Calculated properties

Calculations on hexagonal Zr₂N₂Te (space group P6₃/mmc) ((0001) plane strained biaxially by +2%, remaining dimensions unchanged) with r²SCAN yield a mean distance to the nearest neighbour of 2.339 Å, a shortest distance from N to its first shell of neighbours of 2.138 Å and a longest distance from N to its first shell of neighbours of 2.216 Å.
With r²SCAN, we obtain for tetragonal hafnium germanate (space group I-4m2) (in the HfSnO₄ lattice) a mean distance to the nearest neighbour of 2.005 Å and a mean distance from the Ge site to its 6 nearest neighbours of 2.008 Å.